DFT results

Formula & Space group & System & Functional & Remark & Combined contribution of all lanthanum atoms to the net spin magnetisation [electrons] & Combined contribution of all oxygen atoms to the net spin magnetisation [electrons] & Combined contribution of all antimony atoms to the net spin magnetisation [electrons] \\
\hline
hexagonal lanthanum(III) oxide & P-3m1, #164 & Sb substitutional on La (Sb$_\text{La}$), q = -1, S = 1/2, approximate Cs symmetry & DD-PBE0 on HSE06 geometries & this charge is never the stable one & 0.11 & 0.42 & 0.47 \\